Crystal	Symmetry	System	Method	Result
AgCuAl2	P-6m2	-1% biaxial strain in the (0001) plane	DFT-PBE	density of states within about 0.2 eV of the Fermi energy 0.235 states/eV per atom; direction-averaged in-plane stress σip (positive for tension) -2.125 GPa
TiAg3Al8	C222	-	DFT-PBE	density of states within about 0.4 eV of the Fermi energy 0.454 states/eV per atom